Computed values

scandium gold germanide ScAuGe (P63mc)
functional: r2SCAN + Boltzmann transport with electron-phonon scattering
remark: this method missed its lab check; its Fermi surface is small, so slight doping could change this greatly
phonon-limited resistivity at 295 K (along a): 31.1 μΩ cm
phonon-limited resistivity at 295 K (along c): 110 μΩ cm
phonon-limited resistivity at 295 K (from the conductivity's mean over directions): 40.9 μΩ cm
electron mean free path at 295 K, as ρλ over the phonon-limited resistivity: 36.1 nm

Mg-Ag-Cd compound MgAg2Cd (Fm-3m)
functional: PBEsol + Boltzmann transport with electron-phonon scattering
remark: the same calculation in r2SCAN missed its lab check
phonon-limited resistivity at 295 K: 4.43 μΩ cm
electron mean free path at 295 K, as ρλ over the phonon-limited resistivity: 20.8 nm

CaCu5-type Cu5Sr
functional: r2SCAN + SOC + Boltzmann transport
remark: the same calculation in r2SCAN missed its lab check
phonon-limited resistivity at 295 K (along a): 13.7 μΩ cm
phonon-limited resistivity at 295 K (along c): 6.92 μΩ cm
phonon-limited resistivity at 295 K (averaged over directions): 10.3 μΩ cm

δ-Ni2Si
functional: PBEsol + Boltzmann transport
remark: the same calculation in r2SCAN missed its lab check
phonon-limited resistivity at 295 K (along a): 17.4 μΩ cm
phonon-limited resistivity at 295 K (along b): 15.7 μΩ cm
phonon-limited resistivity at 295 K (along c): 19.1 μΩ cm
phonon-limited resistivity at 295 K (averaged over directions): 17.3 μΩ cm

Ir
functional: RPBE + Boltzmann transport
phonon-limited resistivity at 295 K: 5.01 μΩ cm
phonon-limited resistivity at 373 K: 6.44 μΩ cm
phonon-limited resistivity at 673 K: 11.9 μΩ cm

hcp Mg
functional: PBEsol + Boltzmann transport
phonon-limited resistivity at 295 K (along a): 3.94 μΩ cm
phonon-limited resistivity at 295 K (along c): 3.34 μΩ cm
phonon-limited resistivity at 295 K (averaged over directions): 3.72 μΩ cm

Heusler InAg2Li (Fm-3m)
functional: RPBE + Boltzmann transport
remark: the same calculation in r2SCAN missed its lab check
phonon-limited resistivity at 295 K: 8.94 μΩ cm
phonon-limited resistivity at 373 K: 11.4 μΩ cm
phonon-limited resistivity at 673 K: 20.8 μΩ cm

LiPtAl2 (Fm-3m)
functional: RPBE + Boltzmann transport with electron-phonon scattering
remark: the same calculation in r2SCAN missed its lab check
phonon-limited resistivity at 295 K: 6.89 μΩ cm
electron mean free path at 295 K, as ρλ over the phonon-limited resistivity: 15.8 nm

strontium nitride Sr2N (R-3m)
functional: RPBE + Boltzmann transport with electron-phonon scattering
remark: the same calculation in r2SCAN missed its lab check; without dispersion, so weakly bound layers or chains may lie too far apart
phonon-limited resistivity at 295 K (along a): 8.18 μΩ cm
phonon-limited resistivity at 295 K (along c): 109 μΩ cm
phonon-limited resistivity at 295 K (from the conductivity's mean over directions): 11.8 μΩ cm
electron mean free path at 295 K, as ρλ over the phonon-limited resistivity: 29.3 nm

α-MoSi2 (I4/mmm)
functional: RPBE + Boltzmann transport
remark: the same calculation in r2SCAN missed its lab check
phonon-limited resistivity at 295 K (along a): 20.1 μΩ cm
phonon-limited resistivity at 295 K (along c): 13.4 μΩ cm
phonon-limited resistivity at 295 K (averaged over directions): 17.2 μΩ cm

Zr2Cu (I4/mmm)
functional: RPBE + Boltzmann transport with electron-phonon scattering
remark: the same calculation in r2SCAN missed its lab check; the lattice has imaginary phonons at 295 K in one or more functionals
phonon-limited resistivity at 295 K (along a): 26.1 μΩ cm
phonon-limited resistivity at 295 K (along c): 33.3 μΩ cm
phonon-limited resistivity at 295 K (from the conductivity's mean over directions): 28.2 μΩ cm
electron mean free path at 295 K, as ρλ over the phonon-limited resistivity: 5.64 nm

CuAl2-type In2Ag
functional: r2SCAN + SOC + Boltzmann transport
remark: the same calculation in r2SCAN missed its lab check
phonon-limited resistivity at 295 K (along a): 13.2 μΩ cm
phonon-limited resistivity at 295 K (along c): 14.5 μΩ cm
phonon-limited resistivity at 295 K (averaged over directions): 13.6 μΩ cm

Ti-Ni-Cu compound TiNi2Cu (Pmmn), in the setting with a < b
functional: r2SCAN + Boltzmann transport
remark: this method missed its lab check
phonon-limited resistivity at 295 K (along a): 10.3 μΩ cm
phonon-limited resistivity at 295 K (along b): 12.4 μΩ cm
phonon-limited resistivity at 295 K (along c): 27.8 μΩ cm
phonon-limited resistivity at 295 K (averaged over directions): 14.0 μΩ cm

211 MAX phase AlV2C
functional: RPBE + Boltzmann transport
remark: the same calculation in r2SCAN missed its lab check
phonon-limited resistivity at 295 K (along a): 14.3 μΩ cm
phonon-limited resistivity at 295 K (along c): 53.5 μΩ cm
phonon-limited resistivity at 295 K (averaged over directions): 19.0 μΩ cm

C40 TaSi2 (P6222)
functional: r2SCAN + SOC + Boltzmann transport
remark: the same calculation in r2SCAN missed its lab check
phonon-limited resistivity at 295 K (along a): 39.4 μΩ cm
phonon-limited resistivity at 295 K (along c): 21.7 μΩ cm
phonon-limited resistivity at 295 K (averaged over directions): 31.0 μΩ cm

B2 GaRh
functional: PBEsol + Boltzmann transport with electron-phonon scattering
remark: the same calculation in r2SCAN missed its lab check
phonon-limited resistivity at 295 K: 11.4 μΩ cm
electron mean free path at 295 K, as ρλ over the phonon-limited resistivity: 12.2 nm

Ni2B (I4/mcm)
functional: r2SCAN + Boltzmann transport with electron-phonon scattering
remark: this method missed its lab check
phonon-limited resistivity at 295 K (along a): 9.47 μΩ cm
phonon-limited resistivity at 295 K (along c): 6.06 μΩ cm
phonon-limited resistivity at 295 K (from the conductivity's mean over directions): 7.98 μΩ cm
electron mean free path at 295 K, as ρλ over the phonon-limited resistivity: 9.70 nm

MgAgSb (F-43m)
functional: PBEsol + Boltzmann transport with electron-phonon scattering
remark: the same calculation in r2SCAN missed its lab check; without dispersion, so weakly bound layers or chains may lie too far apart
phonon-limited resistivity at 295 K: 23.0 μΩ cm
electron mean free path at 295 K, as ρλ over the phonon-limited resistivity: 16.1 nm

Heusler ScPd2Sn (Fm-3m)
functional: r2SCAN + Boltzmann transport with electron-phonon scattering
remark: this method missed its lab check
phonon-limited resistivity at 295 K: 47.0 μΩ cm
electron mean free path at 295 K, as ρλ over the phonon-limited resistivity: 2.97 nm

Cu-Hf-In compound Cu2HfIn (Fm-3m)
functional: PBEsol + Boltzmann transport
remark: the same calculation in r2SCAN missed its lab check
phonon-limited resistivity at 295 K: 12.7 μΩ cm
phonon-limited resistivity at 373 K: 16.2 μΩ cm
phonon-limited resistivity at 673 K: 29.5 μΩ cm

Ru
functional: RPBE + Boltzmann transport
phonon-limited resistivity at 295 K (along a): 7.65 μΩ cm
phonon-limited resistivity at 295 K (along c): 5.90 μΩ cm
phonon-limited resistivity at 295 K (averaged over directions): 6.96 μΩ cm

D022 TaPd3 (I4/mmm)
functional: r2SCAN + Boltzmann transport
remark: this method missed its lab check
phonon-limited resistivity at 295 K (along a): 8.87 μΩ cm
phonon-limited resistivity at 295 K (along c): 12.3 μΩ cm
phonon-limited resistivity at 295 K (averaged over directions): 9.78 μΩ cm

Y-Au compound YAu2 (I4/mmm)
functional: r2SCAN + Boltzmann transport
remark: this method missed its lab check
phonon-limited resistivity at 295 K (along a): 12.1 μΩ cm
phonon-limited resistivity at 295 K (along c): 8.87 μΩ cm
phonon-limited resistivity at 295 K (averaged over directions): 10.8 μΩ cm

Pt7Cu (Fm-3m)
functional: RPBE + Boltzmann transport
remark: the same calculation in r2SCAN missed its lab check
phonon-limited resistivity at 295 K: 10.2 μΩ cm
phonon-limited resistivity at 373 K: 12.9 μΩ cm
phonon-limited resistivity at 673 K: 22.3 μΩ cm

Ca-Cu-In compound CaCu4In (F-43m)
functional: r2SCAN + SOC + Boltzmann transport
remark: the same calculation in r2SCAN missed its lab check
phonon-limited resistivity at 295 K: 14.5 μΩ cm
phonon-limited resistivity at 373 K: 18.5 μΩ cm
phonon-limited resistivity at 673 K: 33.7 μΩ cm

Hf2Hg (I4/mmm)
functional: PBEsol + Boltzmann transport with electron-phonon scattering
remark: the same calculation in r2SCAN missed its lab check; the lattice has imaginary phonons at 295 K in one or more functionals
phonon-limited resistivity at 295 K (along a): 56.8 μΩ cm
phonon-limited resistivity at 295 K (along c): 68.4 μΩ cm
phonon-limited resistivity at 295 K (from the conductivity's mean over directions): 60.2 μΩ cm
electron mean free path at 295 K, as ρλ over the phonon-limited resistivity: 2.07 nm

hexagonal close-packed Ti
functional: RPBE + Boltzmann transport
remark: the lattice has imaginary phonons at 295 K in one or more functionals; the mean free path is too short for Boltzmann transport to be reliable
phonon-limited resistivity at 295 K (along a): 45.0 μΩ cm
phonon-limited resistivity at 295 K (along c): 45.3 μΩ cm
phonon-limited resistivity at 295 K (averaged over directions): 45.1 μΩ cm

VIr3 (Pm-3m)
functional: r2SCAN + Boltzmann transport with electron-phonon scattering
remark: this method missed its lab check
phonon-limited resistivity at 295 K: 10.7 μΩ cm
electron mean free path at 295 K, as ρλ over the phonon-limited resistivity: 9.98 nm

L12 Cu3Au (Pm-3m)
functional: RPBE + Boltzmann transport with electron-phonon scattering
remark: the same calculation in r2SCAN missed its lab check
phonon-limited resistivity at 295 K: 3.32 μΩ cm
electron mean free path at 295 K, as ρλ over the phonon-limited resistivity: 28.1 nm

lithium palladium hydride LiPdH (P4/mmm)
functional: r2SCAN + Boltzmann transport with electron-phonon scattering
remark: this method missed its lab check
phonon-limited resistivity at 295 K (along a): 12.7 μΩ cm
phonon-limited resistivity at 295 K (along c): 8.04 μΩ cm
phonon-limited resistivity at 295 K (from the conductivity's mean over directions): 10.6 μΩ cm
electron mean free path at 295 K, as ρλ over the phonon-limited resistivity: 13.9 nm

C11b PdZr2
functional: RPBE + Boltzmann transport with electron-phonon scattering
remark: the same calculation in r2SCAN missed its lab check
phonon-limited resistivity at 295 K (along a): 20.9 μΩ cm
phonon-limited resistivity at 295 K (along c): 24.3 μΩ cm
phonon-limited resistivity at 295 K (from the conductivity's mean over directions): 21.9 μΩ cm
electron mean free path at 295 K, as ρλ over the phonon-limited resistivity: 5.93 nm

D022 TiAl3 (I4/mmm), D0_22 structure
functional: PBEsol + Boltzmann transport
remark: the same calculation in r2SCAN missed its lab check
phonon-limited resistivity at 295 K (along a): 9.51 μΩ cm
phonon-limited resistivity at 295 K (along c): 10.2 μΩ cm
phonon-limited resistivity at 295 K (averaged over directions): 9.74 μΩ cm